Task: estimate the r2SCAN+rVV10 result for YVSe₄ (space group P1̄).
Answer: one-dimensional r.m.s. amplitude of vibration of yttrium atoms at 0 K 0.044 Å, one-dimensional r.m.s. amplitude of vibration of vanadium atoms at 0 K 0.044 Å and one-dimensional r.m.s. amplitude of vibration of selenium atoms at 0 K 0.049 Å

Q: What does r2SCAN meta-GGA give for Li2CuW2O8 (space group P-1)?
A: The one-dimensional r.m.s. amplitude of vibration of lithium atoms at 0 K is 0.085 Å, the one-dimensional r.m.s. amplitude of vibration of copper atoms at 0 K is 0.043 Å, the one-dimensional r.m.s. amplitude of vibration of tungsten atoms at 0 K is 0.028 Å and the one-dimensional r.m.s. amplitude of vibration of oxygen atoms at 0 K is 0.055 Å.

Q: What does r2SCAN meta-GGA give for Na₅PuO₆ (space group C2/m)?
A: The one-dimensional r.m.s. amplitude of vibration of sodium atoms at 0 K is 0.065 Å, the one-dimensional r.m.s. amplitude of vibration of plutonium atoms at 0 K is 0.027 Å and the one-dimensional r.m.s. amplitude of vibration of oxygen atoms at 0 K is 0.058 Å.

Q: What does r2SCAN meta-GGA give for CaMg₃(CO₃)₄ (space group R32)?
A: The one-dimensional r.m.s. amplitude of vibration of calcium atoms at 0 K is 0.051 Å, the one-dimensional r.m.s. amplitude of vibration of magnesium atoms at 0 K is 0.051 Å, the one-dimensional r.m.s. amplitude of vibration of carbon atoms at 0 K is 0.050 Å and the one-dimensional r.m.s. amplitude of vibration of oxygen atoms at 0 K is 0.060 Å.

Task: estimate the r2SCAN meta-GGA result for BaTaSbO₆ (space group P3̄1c).
Answer: one-dimensional r.m.s. amplitude of vibration of barium atoms at 0 K 0.040 Å, one-dimensional r.m.s. amplitude of vibration of tantalum atoms at 0 K 0.031 Å, one-dimensional r.m.s. amplitude of vibration of antimony atoms at 0 K 0.032 Å and one-dimensional r.m.s. amplitude of vibration of oxygen atoms at 0 K 0.058 Å

Q: What does r2SCAN meta-GGA give for NaLi₂AsO₄ (space group Pmn2₁)?
A: The one-dimensional r.m.s. amplitude of vibration of sodium atoms at 0 K is 0.068 Å, the one-dimensional r.m.s. amplitude of vibration of lithium atoms at 0 K is 0.080 Å, the one-dimensional r.m.s. amplitude of vibration of arsenic atoms at 0 K is 0.037 Å and the one-dimensional r.m.s. amplitude of vibration of oxygen atoms at 0 K is 0.060 Å.

Task: estimate the r2SCAN+rVV10 result for CaZn(TeO₃)₂ (space group C2/c).
Answer: one-dimensional r.m.s. amplitude of vibration of calcium atoms at 0 K 0.052 Å, one-dimensional r.m.s. amplitude of vibration of zinc atoms at 0 K 0.048 Å, one-dimensional r.m.s. amplitude of vibration of tellurium atoms at 0 K 0.038 Å and one-dimensional r.m.s. amplitude of vibration of oxygen atoms at 0 K 0.068 Å

Q: What does r2SCAN+U give for Ba₄CaMn₂MoO₁₂ (space group R3m)?
A: The one-dimensional r.m.s. amplitude of vibration of barium atoms at 0 K is 0.039 Å, the one-dimensional r.m.s. amplitude of vibration of calcium atoms at 0 K is 0.042 Å, the one-dimensional r.m.s. amplitude of vibration of manganese atoms at 0 K is 0.037 Å, the one-dimensional r.m.s. amplitude of vibration of molybdenum atoms at 0 K is 0.033 Å and the one-dimensional r.m.s. amplitude of vibration of oxygen atoms at 0 K is 0.063 Å.

Task: estimate the r2SCAN+U result for La2ZnMnO6 (space group P21/c).
Answer: one-dimensional r.m.s. amplitude of vibration of lanthanum atoms at 0 K 0.034 Å, one-dimensional r.m.s. amplitude of vibration of zinc atoms at 0 K 0.039 Å, one-dimensional r.m.s. amplitude of vibration of manganese atoms at 0 K 0.034 Å and one-dimensional r.m.s. amplitude of vibration of oxygen atoms at 0 K 0.058 Å

Q: What does r2SCAN meta-GGA give for BaBiPtO₆ (space group P312)?
A: The one-dimensional r.m.s. amplitude of vibration of barium atoms at 0 K is 0.041 Å, the one-dimensional r.m.s. amplitude of vibration of bismuth atoms at 0 K is 0.032 Å, the one-dimensional r.m.s. amplitude of vibration of platinum atoms at 0 K is 0.030 Å and the one-dimensional r.m.s. amplitude of vibration of oxygen atoms at 0 K is 0.062 Å.

Task: estimate the r2SCAN meta-GGA result for Tb₂O(SeO₃)₂ (space group P4₂/ncm).
Answer: one-dimensional r.m.s. amplitude of vibration of terbium atoms at 0 K 0.031 Å, one-dimensional r.m.s. amplitude of vibration of selenium atoms at 0 K 0.036 Å and one-dimensional r.m.s. amplitude of vibration of oxygen atoms at 0 K 0.058 Å

Q: What does r2SCAN meta-GGA give for Ba3Sr2CaO6 (space group C2/m)?
A: The one-dimensional r.m.s. amplitude of vibration of barium atoms at 0 K is 0.038 Å, the one-dimensional r.m.s. amplitude of vibration of strontium atoms at 0 K is 0.040 Å, the one-dimensional r.m.s. amplitude of vibration of calcium atoms at 0 K is 0.051 Å and the one-dimensional r.m.s. amplitude of vibration of oxygen atoms at 0 K is 0.067 Å.

Task: estimate the r2SCAN meta-GGA result for LaZnPO (space group R3̄m).
Answer: one-dimensional r.m.s. amplitude of vibration of lanthanum atoms at 0 K 0.033 Å, one-dimensional r.m.s. amplitude of vibration of zinc atoms at 0 K 0.046 Å, one-dimensional r.m.s. amplitude of vibration of phosphorus atoms at 0 K 0.048 Å and one-dimensional r.m.s. amplitude of vibration of oxygen atoms at 0 K 0.059 Å

Q: What does r2SCAN meta-GGA give for Sr₃P₁₄ (space group P2₁/c)?
A: The one-dimensional r.m.s. amplitude of vibration of strontium atoms at 0 K is 0.052 Å and the one-dimensional r.m.s. amplitude of vibration of phosphorus atoms at 0 K is 0.057 Å.

Task: estimate the r2SCAN+rVV10 result for BaSrAg₂P₂ (space group P3̄m1).
Answer: one-dimensional r.m.s. amplitude of vibration of barium atoms at 0 K 0.039 Å, one-dimensional r.m.s. amplitude of vibration of strontium atoms at 0 K 0.043 Å, one-dimensional r.m.s. amplitude of vibration of silver atoms at 0 K 0.043 Å and one-dimensional r.m.s. amplitude of vibration of phosphorus atoms at 0 K 0.055 Å

Task: estimate the r2SCAN meta-GGA result for Ho₃Cu₃Sb₄ (space group I4̄3d).
Answer: one-dimensional r.m.s. amplitude of vibration of holmium atoms at 0 K 0.036 Å, one-dimensional r.m.s. amplitude of vibration of copper atoms at 0 K 0.044 Å and one-dimensional r.m.s. amplitude of vibration of antimony atoms at 0 K 0.035 Å